Simulation summary

Formula  Case  Theory  Remark  Core-level N 1s binding-energy shift (relative to N bonded to C and W in gaseous W(NtBu)2(NMe2)2, after adding the adsorbate-free surface's work function) [eV]  Initial-state part of the N 1s shift (relative to N bonded to C and W in gaseous W(NtBu)2(NMe2)2, after adding the adsorbate-free surface's work function) [eV]  Final-state (screening) part of the N 1s shift (relative to N bonded to C and W in gaseous W(NtBu)2(NMe2)2, after adding the adsorbate-free surface's work function) [eV]
bare C54-TiSi2(001)  N atom (bonded to C and W) of intact adsorbed W(NtBu)2(NMe2)2, coverage 0.64 per nm²  r2SCAN ΔSCF on r2SCAN+rVV10 geometries  not checked against measurements; the thin slab distorts; the surface is metastable, as it has a lower form; partly dissociated, with a bond stretched by over 18%; a bond of the surface opens  -1.75  0.44  -2.19